| compound | symmetry | system | method | remark | result |
|---|---|---|---|---|---|
| Ga5AlN6 (10-10) | P31m | 14.3 Å thick | HSE06@PBE | - | computed smallest direct gap 3.410 eV |
| Cu2Ga2SSe3 | C2 | neutral gallium vacancy defect, 32-atom cell, chemical potentials of the pure elements | rSCAN | doubtful: it includes the strain energy of another functional's geometry | defect formation energy 2.95 eV |
| RuZnB4 | Pmm2 | - | DFT (PBE) | - | density of states within about 0.4 eV of the Fermi level 0.373 states/eV per atom |
| YNi2B2C | I4/mmm | - | PET-OMat-S (machine-learned potential) | - | energy of formation -0.54 eV per atom |
| ZrMoSe2Te2 | Cm | two-dimensional (2D) nanosheet, 1-layer-thick film | PBE+D3(BJ) | - | cleavage energy 0.49 J/m² |
| TaP (11-20) | P-6m2 | 11.5 Å thick | DFT (PBEsol) | - | density of states within about 0.2 eV of the Fermi level 0.434 states/eV per atom |
| Ba2N | R-3m | - | DFT (LDA) | - | energy of formation -0.86 eV per atom |
| Pt10In2AsP | Pmmm | platinum-site gallium (site 5 of 5), 10% Ga-doped | DFT (PBE) | - | density of states within about 0.4 eV of the Fermi level 0.333 states/eV per atom |